A sodium-on-calcium substitution (Na_Ca) in Ca2MoO5 (C2, monoclinic) (sublattice concentration 1/8) was studied in HSE06, where its unit-cell edge length a equals 10.48 Å, its lattice constant b equals 4.380 Å, its lattice parameter c equals 6.429 Å, its mean dopant–neighbour distance over the 6 closest atoms equals 2.505 Å and its change in cell volume per atom equals 0.720 %.

InGa2NAs2 (Imm2) was studied in r2SCAN, where its unit-cell edge length a equals 3.807 Å, its lattice constant b equals 3.894 Å and its lattice parameter c equals 16.19 Å.

Within r2SCAN, an indium-on-zinc substitution (In_Zn) (site 4 of 6) in AgZn3GaS5 (P1, triclinic) (sublattice concentration 1/12) is found to have a unit-cell edge length a of 6.374 Å, a lattice constant b of 6.725 Å, a lattice parameter c of 10.28 Å, a mean dopant–neighbour distance over the 4 closest atoms of 2.625 Å and a change in cell volume per atom of 1.944 %.

CoCu5Al (R3m, rhombohedral) was studied in r2SCAN, where its unit-cell edge length a equals 2.575 Å, its lattice parameter c equals 43.47 Å, its density ρ equals 8.057 g/cm³, its mean nearest-neighbour distance equals 2.541 Å and its minimum atomic pair distance r_min equals 2.530 Å.

Within r2SCAN, Mg3Ir2CdSi2 (Cm, monoclinic) is found to have a unit-cell edge length a of 7.219 Å, a lattice constant b of 4.176 Å, a lattice parameter c of 8.896 Å, a density ρ of 7.750 g/cm³, a mean nearest-neighbour distance of 2.601 Å and an avg. distance from Cd to its 11 NNs of 2.891 Å.

A lutetium-on-strontium substitution (Lu_Sr) in BaSr2S3 (Immm, orthorhombic) (sublattice concentration 1/10) was studied in r2SCAN, where its unit-cell edge length a equals 4.307 Å, its lattice constant b equals 6.146 Å, its lattice parameter c equals 13.01 Å, its mean dopant–neighbour distance over the 6 closest atoms equals 2.803 Å and its change in cell volume per atom equals -2.634 %.

Co3Ni4Al7 (Pm, monoclinic) was studied in r2SCAN, where its unit-cell edge length a equals 6.378 Å, its lattice constant b equals 2.826 Å and its lattice parameter c equals 9.060 Å.

A silver-on-manganese substitution (Ag_Mn) in SrCaMnSe3 (Cmcm, orthorhombic) (sublattice concentration 1/6) was studied in r2SCAN (remark: not the ground state), where its unit-cell edge length a equals 4.197 Å, its lattice constant b equals 13.80 Å, its lattice parameter c equals 11.06 Å, its mean dopant–neighbour distance over the 4 closest atoms equals 2.671 Å and its change in cell volume per atom equals -0.662 %.

TaNb5C6 (P-3m1, trigonal) was studied in r2SCAN, where its unit-cell edge length a equals 3.168 Å and its lattice parameter c equals 15.50 Å.

A magnesium-on-indium substitution (Mg_In) (next to 1 Al, 5 In and 8 Pd) in Pd4In3Al (P4/mmm, tetragonal) (sublattice concentration 1/12) was studied in r2SCAN, where its unit-cell edge length a equals 3.142 Å, its lattice parameter c equals 13.40 Å, its mean dopant–neighbour distance over the 14 closest atoms equals 2.988 Å and its change in cell volume per atom equals -0.607 %.

Within r2SCAN, a gallium-on-indium substitution (Ga_In) (site 1 of 5) in In5AlP5As (Pm, monoclinic) (sublattice concentration 1/20) is found to have a unit-cell edge length a of 7.158 Å, a lattice constant b of 4.133 Å, a lattice parameter c of 10.14 Å, a mean dopant–neighbour distance over the 4 closest atoms of 2.440 Å and a change in cell volume per atom of -0.893 %.

A hafnium-on-zirconium substitution (Hf_Zr) in ZrTa4C3 (P6_3/mmc, hexagonal) (with 25% hafnium) was studied in r2SCAN, where its unit-cell edge length a equals 3.137 Å, its lattice parameter c equals 25.66 Å, its mean dopant–neighbour distance over the 12 closest atoms equals 3.130 Å and its change in cell volume per atom equals -0.209 %.

Within r2SCAN, a cobalt-on-aluminum substitution (Co_Al) in B20 PtAl (sublattice concentration 1/16) is found to have a unit-cell edge length a of 4.877 Å, a mean dopant–neighbour distance over the 7 closest atoms of 2.649 Å and a change in cell volume per atom of -0.061 %.

Within r2SCAN, an aluminum-on-tin substitution (Al_Sn) in Ca6Sn2NS (Fm-3m, cubic) (sublattice concentration 1/8) is found to have a unit-cell edge length a of 10.19 Å, a mean dopant–neighbour distance over the 12 closest atoms of 3.657 Å and a change in cell volume per atom of 0.223 %.

Co substituting for Pd (site 4 of 5) in Mg3Pd12Ga (P4/mmm) (1 in 24) was studied in PBEsol, where its unit-cell edge length a equals 3.890 Å, its lattice parameter c equals 15.51 Å, its mean dopant–neighbour distance over the 12 closest atoms equals 2.733 Å and its change in cell volume per atom equals -0.689 %.

Within r2SCAN, a zirconium-on-scandium substitution (Zr_Sc) (8-fold site) in Sc5Ge3 (P6_3/mcm, hexagonal) (sublattice concentration 1/20) is found to have a unit-cell edge length a of 7.943 Å, a lattice parameter c of 5.894 Å, a mean dopant–neighbour distance over the 8 closest atoms of 2.883 Å and a change in cell volume per atom of 0.047 %.

Within r2SCAN, Nb2RuIr9 (P4/mmm, tetragonal) is found to have a unit-cell edge length a of 3.874 Å and a lattice parameter c of 11.66 Å.

CsMo3Te3 (P6_3/m, hexagonal) was studied in r2SCAN, where its unit-cell edge length a equals 10.34 Å, its lattice parameter c equals 4.608 Å, its density ρ equals 6.259 g/cm³, its mean nearest-neighbour distance equals 2.903 Å and its minimum atomic pair distance r_min equals 2.638 Å. As measured, it has a = 10.086, c = 4.601 Å (Tl2Mo6Se6 type, single crystal, X-ray diffraction).

Within r2SCAN, a zirconium-on-lanthanum substitution (Zr_La) in LaIrAl6 (P4/mmm, tetragonal) (sublattice concentration 1/4) is found to have a unit-cell edge length a of 4.221 Å, a lattice parameter c of 8.529 Å, a mean dopant–neighbour distance over the 16 closest atoms of 3.358 Å and a change in cell volume per atom of -2.017 %.

Within r2SCAN, YMn2PN (Cmcm) is found to have a unit-cell edge length a of 3.506 Å, a lattice constant b of 11.08 Å, a lattice parameter c of 6.904 Å, a density ρ of 6.039 g/cm³, a mean nearest-neighbour distance of 2.117 Å and a minimum atomic pair distance r_min of 1.924 Å.

Within r2SCAN, a tin-on-germanium substitution (Sn_Ge) in NaGeSbO5 (C2/c, monoclinic) (sublattice concentration 1/6) is found to have a unit-cell edge length a of 6.751 Å, a lattice constant b of 8.989 Å, a lattice parameter c of 7.276 Å, a mean dopant–neighbour distance over the 4 closest atoms of 1.933 Å and a change in cell volume per atom of 1.637 %.

Within r2SCAN, Bi substituting for W in Nb4WC2N3 (P-6m2) (1 in 4) is found to have a unit-cell edge length a of 3.003 Å, a lattice parameter c of 14.38 Å, a mean dopant–neighbour distance over the 6 closest atoms of 2.386 Å and a change in cell volume per atom of 2.482 %.

Within r2SCAN, a germanium-on-indium substitution (Ge_In) in Ba2In2O5 (P4/mmm, tetragonal) (with 12.5% germanium) is found to have a unit-cell edge length a of 4.198 Å, a lattice parameter c of 8.266 Å, a mean dopant–neighbour distance over the 5 closest atoms of 1.887 Å and a change in cell volume per atom of -1.660 %.

Within r2SCAN, Hf8C3As2N3 (P-3m1) is found to have a unit-cell edge length a of 3.324 Å and a lattice parameter c of 22.80 Å.